{"formula": "C30H22Cl4CuN8O4", "sg": "#2", "xc": "r²SCAN+rVV10", "density of states effective mass for electrons [m₀]": 11, "effective density of states in the conduction band at room temperature [cm⁻³]": 9.5e+20, "CB1–CB2 separation within the CBM spin channel [eV]": 0.51, "opposite-spin CB edge relative to the overall CB minimum [eV]": 0.46, "DOS effective mass m*_DOS (holes) [m₀]": 9.0, "effective DOS Nv (T = 300 K) [cm⁻³]": 6.8e+20}
{"formula": "MgAlVS4", "sg": "#74", "xc": "DFT (r2SCAN)", "density of states effective mass for electrons [m₀]": 1.3, "effective density of states in the conduction band at room temperature [cm⁻³]": 3.9e+19, "CB1–CB2 separation within the CBM spin channel [eV]": 0.81, "hole effective mass mh* [m₀]": 4.3, "DOS effective mass m*_DOS (holes) [m₀]": 6.5, "effective DOS Nv (T = 300 K) [cm⁻³]": 4.2e+20}
{"formula": "LiYbF4", "sg": "I41/a", "xc": "DFT (r2SCAN)", "density of states effective mass for electrons [m₀]": 45, "effective density of states in the conduction band at room temperature [cm⁻³]": 7.6e+21, "CB1–CB2 separation within the CBM spin channel [eV]": 0.00, "DOS effective mass m*_DOS (holes) [m₀]": 48, "effective DOS Nv (T = 300 K) [cm⁻³]": 8.4e+21, "ΔE to next VB (same spin) [eV]": 0.00}
{"formula": "Ba2CuMgFe2F14", "sg": "#15", "xc": "r²SCAN+U", "density of states effective mass for electrons [m₀]": 18, "effective density of states in the conduction band at room temperature [cm⁻³]": 1.9e+21, "CB1–CB2 separation within the CBM spin channel [eV]": 0.00, "opposite-spin CB edge relative to the overall CB minimum [eV]": 0.56, "DOS effective mass m*_DOS (holes) [m₀]": 14, "effective DOS Nv (T = 300 K) [cm⁻³]": 1.3e+21}
{"formula": "NaBiZn2F8", "sg": "#65", "xc": "DFT (r2SCAN)", "density of states effective mass for electrons [m₀]": 1.4, "effective density of states in the conduction band at room temperature [cm⁻³]": 4.3e+19, "energy distance from the lowest conduction band to the next [eV]": 1.30, "hole effective mass mh* [m₀]": 2.1, "DOS effective mass m*_DOS (holes) [m₀]": 3.6, "effective DOS Nv (T = 300 K) [cm⁻³]": 1.7e+20}
{"formula": "Ba3CoRu2O9", "sg": "#63", "xc": "r²SCAN+U", "density of states effective mass for electrons [m₀]": 16, "effective density of states in the conduction band at room temperature [cm⁻³]": 1.6e+21, "CB1–CB2 separation within the CBM spin channel [eV]": 0.00, "hole effective mass mh* [m₀]": 4.5, "DOS effective mass m*_DOS (holes) [m₀]": 4.1, "effective DOS Nv (T = 300 K) [cm⁻³]": 2.1e+20}
{"formula": "K4MgF6", "sg": "#167", "xc": "DFT (r2SCAN)", "density of states effective mass for electrons [m₀]": 0.60, "effective density of states in the conduction band at room temperature [cm⁻³]": 1.2e+19, "energy distance from the lowest conduction band to the next [eV]": 1.58, "hole effective mass mh* [m₀]": 44, "DOS effective mass m*_DOS (holes) [m₀]": 38, "effective DOS Nv (T = 300 K) [cm⁻³]": 5.9e+21}
{"formula": "NaLiPo", "sg": "Pnma", "xc": "r²SCAN+rVV10", "density of states effective mass for electrons [m₀]": 0.15, "effective density of states in the conduction band at room temperature [cm⁻³]": 1.4e+18, "energy distance from the lowest conduction band to the next [eV]": 1.27, "hole effective mass mh* [m₀]": 0.70, "DOS effective mass m*_DOS (holes) [m₀]": 1.1, "effective DOS Nv (T = 300 K) [cm⁻³]": 3e+19}
{"formula": "C22H10Cl4N2", "sg": "#2", "xc": "r²SCAN+rVV10", "density of states effective mass for electrons [m₀]": 3.1, "effective density of states in the conduction band at room temperature [cm⁻³]": 1.4e+20, "energy distance from the lowest conduction band to the next [eV]": 0.69, "hole effective mass mh* [m₀]": 3.8, "DOS effective mass m*_DOS (holes) [m₀]": 4.8, "effective DOS Nv (T = 300 K) [cm⁻³]": 2.6e+20}
{"formula": "Zn2MnTe3", "sg": "Cc", "xc": "r²SCAN+rVV10", "density of states effective mass for electrons [m₀]": 1.8, "effective density of states in the conduction band at room temperature [cm⁻³]": 6.1e+19, "CB1–CB2 separation within the CBM spin channel [eV]": 0.02, "hole effective mass mh* [m₀]": 0.98, "DOS effective mass m*_DOS (holes) [m₀]": 2.1, "effective DOS Nv (T = 300 K) [cm⁻³]": 7.5e+19}
{"formula": "C11H16ClNO3", "sg": "#2", "xc": "r²SCAN+rVV10", "density of states effective mass for electrons [m₀]": 16, "effective density of states in the conduction band at room temperature [cm⁻³]": 1.6e+21, "energy distance from the lowest conduction band to the next [eV]": 0.00, "hole effective mass mh* [m₀]": 6.1, "DOS effective mass m*_DOS (holes) [m₀]": 6.6, "effective DOS Nv (T = 300 K) [cm⁻³]": 4.2e+20}
{"formula": "C7H18N2", "sg": "#36", "xc": "r²SCAN+rVV10", "density of states effective mass for electrons [m₀]": 6.0, "effective density of states in the conduction band at room temperature [cm⁻³]": 3.7e+20, "energy distance from the lowest conduction band to the next [eV]": 0.00, "hole effective mass mh* [m₀]": 2.6, "DOS effective mass m*_DOS (holes) [m₀]": 4.0, "effective DOS Nv (T = 300 K) [cm⁻³]": 2e+20}
{"formula": "orthorhombic BaCl2", "sg": "#62", "xc": "r²SCAN+rVV10", "density of states effective mass for electrons [m₀]": 0.69, "effective density of states in the conduction band at room temperature [cm⁻³]": 1.4e+19, "energy distance from the lowest conduction band to the next [eV]": 0.56, "hole effective mass mh* [m₀]": 2.5, "DOS effective mass m*_DOS (holes) [m₀]": 5.9, "effective DOS Nv (T = 300 K) [cm⁻³]": 3.6e+20}
{"formula": "Li6Br5Cl", "sg": "C2/m", "xc": "DFT (r2SCAN)", "density of states effective mass for electrons [m₀]": 0.39, "effective density of states in the conduction band at room temperature [cm⁻³]": 6e+18, "energy distance from the lowest conduction band to the next [eV]": 0.47, "hole effective mass mh* [m₀]": 1.7, "DOS effective mass m*_DOS (holes) [m₀]": 5.6, "effective DOS Nv (T = 300 K) [cm⁻³]": 3.3e+20}
{"formula": "LiCrAs2O7", "sg": "C2", "xc": "r²SCAN+U", "density of states effective mass for electrons [m₀]": 3.5, "effective density of states in the conduction band at room temperature [cm⁻³]": 1.6e+20, "CB1–CB2 separation within the CBM spin channel [eV]": 0.19, "hole effective mass mh* [m₀]": 10, "DOS effective mass m*_DOS (holes) [m₀]": 14, "effective DOS Nv (T = 300 K) [cm⁻³]": 1.3e+21}
{"formula": "C15H17N5O2", "sg": "#2", "xc": "r²SCAN+rVV10", "density of states effective mass for electrons [m₀]": 10, "effective density of states in the conduction band at room temperature [cm⁻³]": 8e+20, "energy distance from the lowest conduction band to the next [eV]": 0.15, "hole effective mass mh* [m₀]": 8.9, "DOS effective mass m*_DOS (holes) [m₀]": 7.7, "effective DOS Nv (T = 300 K) [cm⁻³]": 5.4e+20}
{"formula": "Li2CoF5", "sg": "#15", "xc": "r²SCAN+U", "density of states effective mass for electrons [m₀]": 38, "effective density of states in the conduction band at room temperature [cm⁻³]": 5.9e+21, "CB1–CB2 separation within the CBM spin channel [eV]": 0.00, "hole effective mass mh* [m₀]": 25, "DOS effective mass m*_DOS (holes) [m₀]": 17, "effective DOS Nv (T = 300 K) [cm⁻³]": 1.8e+21}
{"formula": "SrAgBiTe3", "sg": "#11", "xc": "r²SCAN+rVV10", "density of states effective mass for electrons [m₀]": 0.67, "effective density of states in the conduction band at room temperature [cm⁻³]": 1.4e+19, "energy distance from the lowest conduction band to the next [eV]": 0.23, "hole effective mass mh* [m₀]": 0.82, "DOS effective mass m*_DOS (holes) [m₀]": 2.5, "effective DOS Nv (T = 300 K) [cm⁻³]": 9.8e+19}
{"formula": "K3La2PmTe6", "sg": "#12", "xc": "r²SCAN+rVV10", "density of states effective mass for electrons [m₀]": 1.4, "effective density of states in the conduction band at room temperature [cm⁻³]": 4.1e+19, "energy distance from the lowest conduction band to the next [eV]": 0.23, "hole effective mass mh* [m₀]": 0.72, "DOS effective mass m*_DOS (holes) [m₀]": 1.3, "effective DOS Nv (T = 300 K) [cm⁻³]": 3.6e+19}
{"formula": "Li2AgSiF8", "sg": "#65", "xc": "DFT (r2SCAN)", "density of states effective mass for electrons [m₀]": 17, "effective density of states in the conduction band at room temperature [cm⁻³]": 1.7e+21, "CB1–CB2 separation within the CBM spin channel [eV]": 4.51, "hole effective mass mh* [m₀]": 3.3, "DOS effective mass m*_DOS (holes) [m₀]": 13, "effective DOS Nv (T = 300 K) [cm⁻³]": 1.1e+21}
{"formula": "Rb3Li2HgF9", "sg": "#164", "xc": "DFT (r2SCAN)", "density of states effective mass for electrons [m₀]": 4.2, "effective density of states in the conduction band at room temperature [cm⁻³]": 2.2e+20, "CB1–CB2 separation within the CBM spin channel [eV]": 0.07, "hole effective mass mh* [m₀]": 6.2, "DOS effective mass m*_DOS (holes) [m₀]": 9.2, "effective DOS Nv (T = 300 K) [cm⁻³]": 7e+20}
{"formula": "Ag4PbP10", "sg": "#160", "xc": "DFT (r2SCAN)", "density of states effective mass for electrons [m₀]": 0.25, "effective density of states in the conduction band at room temperature [cm⁻³]": 3.1e+18, "energy distance from the lowest conduction band to the next [eV]": 0.92, "hole effective mass mh* [m₀]": 0.44, "DOS effective mass m*_DOS (holes) [m₀]": 0.41, "effective DOS Nv (T = 300 K) [cm⁻³]": 6.7e+18}
{"formula": "double perovskite Sr2FeNbO6", "sg": "#87", "xc": "r²SCAN+U", "density of states effective mass for electrons [m₀]": 6.5, "effective density of states in the conduction band at room temperature [cm⁻³]": 4.2e+20, "CB1–CB2 separation within the CBM spin channel [eV]": 0.01, "hole effective mass mh* [m₀]": 2.6, "DOS effective mass m*_DOS (holes) [m₀]": 7.0, "effective DOS Nv (T = 300 K) [cm⁻³]": 4.6e+20}
{"formula": "Rb3CrNp2S6", "sg": "#12", "xc": "r²SCAN+rVV10", "density of states effective mass for electrons [m₀]": 5.7, "effective density of states in the conduction band at room temperature [cm⁻³]": 3.5e+20, "CB1–CB2 separation within the CBM spin channel [eV]": 0.00, "hole effective mass mh* [m₀]": 2.9, "DOS effective mass m*_DOS (holes) [m₀]": 3.0, "effective DOS Nv (T = 300 K) [cm⁻³]": 1.3e+20}